DFT results

ordered KTa$_{0.5}$Nb$_{0.5}$O$_3$ (R3m), biaxially strained by +3% in the (0001) plane by PW91 (remark: doubtful) -> hole mass (harmonic mean over directions) 1.668 m_e
indium sulfide (InS), two-dimensional structure by DFT (r2SCAN) -> hole mass (harmonic mean over directions) 3.898 m_e